Computed values

film of P$\bar{3}$m1 Ni$_{2}$In$_{3}$(10$\bar{1}$0) on P6$_{3}$mc AlN(10$\bar{1}$0) by r2SCAN+rVV10 (remark: this method failed a lab check: work of separation) → work of separation 1.77 J m-2
film of P$\bar{6}$m2 WN(0001) on Pm$\bar{3}$m PrMg(111), lattice match 3 by r2SCAN+rVV10 → work of separation 4.63 J m-2, shortest interatomic distance across the interface 2.14 Å, contact potential difference Φ(WN) − Φ(PrMg) 3.85 eV
film of P6/mmm NbB$_{2}$(0001) on C2/m As$_{2}$Te$_{3}$(100) by r2SCAN+rVV10 (remark: this method failed a lab check: work of separation) → work of separation 3.15 J m-2
Mo(110)/Mo$_{2}$N(001) interface by r2SCAN+rVV10 → work of separation 4.32 J m-2, interfacial work of adhesion (bounded above by 2γ of the metal) 4.32 J m-2, equilibrium wetting angle θ$_{eq}$ 73.7 deg, interlayer distance at the interface 2.17 Å
film of Fm$\bar{3}$m Ca(100) on I$\bar{4}$2d CuPN$_{2}$(110), lattice match 2 by r2SCAN+rVV10 (remark: this method failed a lab check: work of separation) → work of separation 2.78 J m-2
film of P6$_{3}$/mmc La(0001) on P6$_{3}$/mcm Zr$_{5}$Al$_{3}$C(10$\bar{1}$0) by r2SCAN+rVV10 → work of separation 2.33 J m-2, shortest interatomic distance across the interface 3.04 Å, contact potential difference Φ(La) − Φ(Zr$_{5}$Al$_{3}$C) -1.33 eV
film of Fm$\bar{3}$m TiN(100) on I4/mcm TlSe(211) by r2SCAN+rVV10 (remark: this method failed a lab check: work of separation) → work of separation 1.05 J m-2
film of R$\bar{3}$m Ca$_{2}$Pt$_{3}$O$_{8}$(0001) on P6$_{3}$mc ZnO(10$\bar{1}$0) by r2SCAN+rVV10 → work of separation 1.44 J m-2, shortest interatomic distance across the interface 2.17 Å, interface dipole potential -2.52 eV
film of R$\bar{3}$m MgAl$_{2}$Se$_{4}$(0001) on F$\bar{4}$3m BP(110) by r2SCAN+rVV10 → work of separation 0.255 J m-2, shortest interatomic distance across the interface 3.69 Å, interface dipole potential -0.244 eV
film of Pm$\bar{3}$m KMgH$_{3}$(110) on Fd$\bar{3}$m Ge(110) by r2SCAN+rVV10 → work of separation 1.30 J m-2, shortest interatomic distance across the interface 1.58 Å, interface dipole potential -2.14 eV
film of P2$_{1}$/m ZrTe$_{3}$(10$\bar{1}$) on Fm$\bar{3}$m Cu(111), lattice match 3 by r2SCAN+rVV10 → work of separation 1.71 J m-2, shortest interatomic distance across the interface 2.50 Å, contact potential difference Φ(ZrTe$_{3}$) − Φ(Cu) -0.290 eV
F-43m AlP(100) on Pa-3 FeS2(100) by r2SCAN+rVV10 → work of separation 1.54 J m-2, shortest interatomic distance across the interface 2.44 Å, interface dipole potential 0.246 eV